The initial uptake of tetrakis(dimethylamido)hafnium with no inhibitor on clean Ru(10-10) vs. amorphous HfO2 with 6.7 OH/nm² (gas-phase precursor at a pressure of 10 Pa) was studied in transition-state theory on r2SCAN+rVV10 (no better than guessing on published processes) (remark: this method missed its lab check on sticking probabilities; first steps on ideal surfaces, not a film's selectivity; one patch of a glass that a learned potential made; this approach missed its lab check on selectivity; uptake on Ru(10-10) may be too high), where its base-10 logarithm of the uptake rate on Ru(10-10) relative to HfO2 at 150 °C equals 0.0, its base-10 logarithm of the uptake rate on Ru(10-10) relative to HfO2 at 250 °C equals 0.0 and its base-10 logarithm of the uptake rate on Ru(10-10) relative to HfO2 at 350 °C equals 0.0.